DFT results

[GGA-PBE] H3Li2Na (P-3m1, trigonal), uniaxially strained by +2% along [11-20], zero transverse strain: energy difference ΔE with respect to the unstrained lattice = 0.848 meV/atom, σ_uniaxial (tensile > 0) = 1.320 GPa
[rigid-ion Morse (force field)] Sr2TiSnO6 (Fm-3m), +2% biaxial strain in the (001) plane, other dimensions held: energy difference ΔE with respect to the unstrained lattice = 11.08 meV/atom, mean biaxial stress (tension positive) = 6.590 GPa
[PBEsol+D3(BJ)] 3C-carborundum, +3% biaxial (110) strain at constant perpendicular cell length: energy difference ΔE with respect to the unstrained lattice = 31.87 meV/atom, mean biaxial stress (tension positive) = 16.05 GPa
[rev-vdW-DF2] P-gold monobromide, +1.6% biaxial (001) strain at constant perpendicular cell length: energy difference ΔE with respect to the unstrained lattice = 2.200 meV/atom, mean biaxial stress (tension positive) = 0.738 GPa
[DFT-LDA] InGaO3 (R3c), +0.8% biaxial strain in the (11-20) plane: energy difference ΔE with respect to the unstrained lattice = 1.262 meV/atom, mean biaxial stress (tension positive) = 2.292 GPa
[PET-MAD-S 1.6+D3(BJ) (machine-learned potential)] HgPSe3 (C2/m), -1% biaxial strain in the (001) plane: energy difference ΔE with respect to the unstrained lattice = 1.413 meV/atom, mean biaxial stress (tension positive) = -0.901 GPa
[SevenNet-0 (machine-learned potential)] Mn4Ni3Pd (Im-3m, cubic), +3% biaxial (111) strain at constant perpendicular cell length: energy difference ΔE with respect to the unstrained lattice = 24.57 meV/atom, mean biaxial stress (tension positive) = 9.097 GPa
[GGA-PBEsol] Ga2In2Se3Te (Fmm2, orthorhombic), [010], [001] shear strain component = +1.8%: energy difference ΔE with respect to the unstrained lattice = 0.357 meV/atom, shear stress = 0.264 GPa
[PET-MAD-S 1.6 (machine-learned potential)] Ge2HfSi2Zr (C2, monoclinic), uniaxial [001] strain of -0.75%: energy difference ΔE with respect to the unstrained lattice = 0.640 meV/atom, σ_uniaxial (tensile > 0) = -1.641 GPa
[CHGNet 0.3.0 (machine-learned potential)] N2NbTi (P4/mmm, tetragonal), ε_biax = +1.6% in the (110) plane: energy difference ΔE with respect to the unstrained lattice = 4.246 meV/atom, mean biaxial stress (tension positive) = 3.890 GPa
[MACE-MPA-0 (machine-learned potential)] Al4HgNi (R-3m, rhombohedral), ε_biax = -3% in the (0001) plane: energy difference ΔE with respect to the unstrained lattice = 15.00 meV/atom, mean biaxial stress (tension positive) = -4.521 GPa
[PET-MAD-S 1.6 (machine-learned potential)] zinc blende boron monophosphide, ε_biax = +2.4% in the (001) plane: energy difference ΔE with respect to the unstrained lattice = 14.65 meV/atom, mean biaxial stress (tension positive) = 8.198 GPa
[PBE+D3(BJ)] bismuth trisulfide (Bi2S3) (R-3m, rhombohedral), uniaxial [11-20] strain of -1%: energy difference ΔE with respect to the unstrained lattice = 0.625 meV/atom, σ_uniaxial (tensile > 0) = -0.725 GPa
[PET-OMat-S (machine-learned potential)] C16 RhZr2, ε_biax = -0.75% in the (001) plane: energy difference ΔE with respect to the unstrained lattice = 1.139 meV/atom, mean biaxial stress (tension positive) = -1.242 GPa
[GGA-PBEsol] GeIn2O7Si (Cm, monoclinic), uniaxial [010] strain of +1%: energy difference ΔE with respect to the unstrained lattice = 0.336 meV/atom, σ_uniaxial (tensile > 0) = 1.047 GPa
[GGA-PBE] BiLiO6Ti2 (Pmm2, orthorhombic), uniaxial [100] strain of -1.2%: energy difference ΔE with respect to the unstrained lattice = 0.551 meV/atom, σ_uniaxial (tensile > 0) = -1.123 GPa